First-principles data

## orthorhombic MgMn4Te5 in Cmcm
PBE, unrelaxed results
mean altermagnetic splitting in PBE: 0.133 eV
largest altermagnetic splitting in PBE: 0.61 eV
largest site moment in PBE: 4.16 μB

## orthorhombic Mn2CrCl6 in Pnnm
PBE, unrelaxed results
mean altermagnetic splitting in PBE: 0.055 eV
largest altermagnetic splitting in PBE: 0.28 eV
largest site moment in PBE: 4.27 μB

## monoclinic Co2SnSe3S in Cm
PBE, unrelaxed results
mean altermagnetic splitting in PBE: 0.037 eV
largest altermagnetic splitting in PBE: 0.17 eV
largest site moment in PBE: 1.88 μB